VWPt6 [P-6m2, no. 187] was studied in DFT (LDA), where its atomic volume equals 14.6 Å^3/atom. YInSi2O7 [C2, no. 5] was studied in DFT-PBEsol, where its CBM effective mass equals 0.46 mₑ. Within hybrid DFT (HSE06), Al2PAs [Pmc21] (+1% uniaxial strain along [100]) is found to have a computed E_g (direct) of 2.387 eV. Within DFT (LDA), SrMg2InGa [Fmm2] is found to have an atomic volume of 24.4 Å^3/atom. Pb2Sn2SSe3 [Pmm2, no. 25] (uniaxial strain ε = +0.75% along [010]) was studied in PET-OMat-S (machine-learned potential), where its minimum optical phonon frequency ω_min at the Γ point (imaginary modes negative) equals -94.35 cm^-1. Within hybrid DFT (HSE06), Cs2KLaCl6 [Fm-3m] is found to have a computed bandgap of 6.37 eV. Within DFT-PBEsol, La2PtPdP2 [P-6m2, no. 187] (biaxial ε_∥ = -1%, (0001) plane) is found to have an electronic density of states near the Fermi level (within about 0.2 eV) of 0.410 states/eV per atom, a strain energy of 3.742 meV per atom and an avg. in-plane stress (+ = tension) of -2.586 GPa. Within PET-OMAD-S+D3(BJ) (machine-learned potential), LiNbO3-type zinc metastannate [R3c, no. 161] (biaxial ε_∥ = +3%, (11-20) plane) is found to have an atomic volume of 11.5 Å^3/atom. Within PET-OMat-S (machine-learned potential), In4AlN5 [R3m, no. 160] (ε = -4.5% along [1-100], all other strain components zero) (remark: without LO-TO splitting) is found to have a highest phonon wavenumber at q = 0 (without LO–TO splitting) of 751 cm^-1. zinc metasilicate [Amm2, no. 38] was studied in hybrid DFT (HSE06), where its computed E_g (direct) equals 4.843 eV. Within LAK, Fr2MnI2Cl4 [I4/mmm] is found to have a magnetic moment of 0.33 Bohr magnetons per atom. When Se (P3121) is measured, the band gap is 1.77 eV (hexagonal). Within r2SCAN+D3(BJ), selenium [P3_121, no. 152] is found to have a computed bandgap of 1.10 eV. Within optPBE-vdW, HfSn2 [Cmcm, no. 63] (biaxial ε_∥ = -1.5%, (001) plane) is found to have an electronic density of states near the Fermi level (within about 0.2 eV) of 0.397 states/eV per atom, a strain energy of 3.312 meV per atom and an avg. in-plane stress (+ = tension) of -1.518 GPa. Within PBEsol+DMFT, Rh3As2 [P-3m1, no. 164] is found to have a largest paramagnetic-state d-shell local moment at long times of 0.153 μ_B, a largest instantaneous d-electron local moment of 1.222 μ_B and a m*/m_band of 1.152. YScIn2N4 [P4mm] (-3% uniaxial strain along [001], other dimensions held) was studied in DFT (LDA), where its computed E_g (direct) equals 0.576 eV. Within DFT (r2SCAN), Cs2SeN2 [R-3m, no. 166] is found to have a density of 3.959 g/cm^3, a mean nearest-neighbour (NN) spacing of 2.496 Å, an a-axis lattice constant of 5.970 Å, a c-axis lattice parameter of 15.20 Å and an average Se-site bond length (14 nearest neighbors) of 3.819 Å. Within SevenNet-0+D3(BJ) (machine-learned potential), Sn4SiGe3 [Cm, no. 8] (uniaxial strain ε = +1% along [001]) is found to have an atomic volume of 28.5 Å^3/atom. Ni4LiCu [P2/m, no. 10] was studied in DFT-PBEsol, where its electronic density of states near the Fermi level (within about 0.4 eV) equals 1.222 states/eV per atom, its spin polarisation near the Fermi level equals -42.01 %, its Γ-point frequency of the computational cell's topmost phonon branch equals 523.1 cm^-1, its maximum atom-resolved spin moment equals 0.431 μ_B and its energy relative to the composition-weighted average of Ni2Cu and Ni2Li in their P-3m1 forms equals -22.62 meV per atom. Within optB88-vdW, Li3LaSb2 [P-3m1, no. 164] is found to have an atomic volume of 23.3 Å^3/atom. Zn7Se4S2Te [Cm, no. 8] (under +5.4% shear between [001] and [010]) was studied in mBEEF, where its computed bandgap equals 1.50 eV. Sc3AlPb [Pm-3m, no. 221] was studied in DFT-PBEsol, where its computed bandgap equals 0.00 eV. Within HSEsol, SrNb2Se6 [C2/m] is found to have a computed bandgap of 1.10 eV. MgIr2In [P4/mmm] was studied in DFT-PBEsol, where its bulk modulus B equals 184 GPa. Within hybrid DFT (HSE06), Sc3Cu2Zn [P4/mmm, no. 123] (uniaxial strain ε = +1% along [110]) is found to have an electronic density of states near the Fermi level (within about 0.2 eV) of 0.512 states/eV per atom, a strain energy of 0.742 meV per atom and a uniaxial tensile stress (negative in compression) of 1.195 GPa.